Simulation summary

1. α-cristobalite SiO2(101) slab bearing 4.9 single silanols (≡Si-OH) per square nanometer of surface, band of the Si-O stretch of OH bonded to Hf and Si (one mode per cell) at the reacting site after the step Hf-O-H* + InMe3 → Hf-O-InMe2* + CH4 (earlier: HfCl4 binds at O-H and loses Cl as HCl, then H2O replaces the grafted group's Cl with OH, releasing HCl (three times)), cell area 1.6 nm²: rev-vdW-DF2 (remark: the product may have lower forms) mean bond length ⟨r⟩ of the stretching bonds 1.677 angstrom